Simulation summary

Ir(111) with one fcc-bound O atom per four top-layer Ir atoms (2×2 periodicity), Mo atom (bonded to 5 Cl, and to O of the surface) of intact adsorbed MoCl5, adsorbate coverage of 0.98 per nm² | r2SCAN on r2SCAN+rVV10 geometries (remark: may be in another magnetic state; at best metastable, as a reacted form is lower; a bond of the surface opens) | ground-state q$_{Bader}$(Mo): 2.18 e | Mo Bader charge (core-hole state, incl. hole charge): 1.77 e | local spin magnetic moment on Mo in the ground state: 0.01 Bohr magnetons | site-resolved Mo spin moment after core-hole creation: 1.35 Bohr magnetons | increase in the adsorbate's Bader electron population with the core hole (an overestimate of the charge transfer): 1.18
Mo(110) (clean surface), surface Mo atom (bonded to 10 Mo, and to 2 O of the adsorbate; 0.2 Å above the adsorbate-free surface's top heavy atom) beside intact adsorbed 2,2,6,6-tetramethyl-3,5-heptanedione (enol), adsorbate coverage of 0.65 per nm² | r2SCAN on r2SCAN+rVV10 geometries | ground-state q$_{Bader}$(Mo): 0.39 e | Mo Bader charge (core-hole state, incl. hole charge): -0.03 e
interstitial Mo in amorphous As$_2$Se$_3$, charge state +3, ground-state site in each structural model, averaged over models | r²SCAN (remark: a learned potential made the glass; the guest binds to a flaw of the glass in some cells) | Q$_B$(Mo): 1.18 e | total spin magnetic moment: 1 Bohr magnetons
interstitial Mo in amorphous Hf$_2$Si$_2$O$_5$N$_2$, net charge 0, mean of the cells | r²SCAN (remark: a learned potential made the glass) | QTAIM charge of Mo at the transition state of migration: 0.78 e | total magnetic moment at the transition state of migration: 1 Bohr magnetons | d$_{NN}$(Mo) at the migration transition state: 2.12 Å | strain energy of the glass at the transition state of migration: 2.33 eV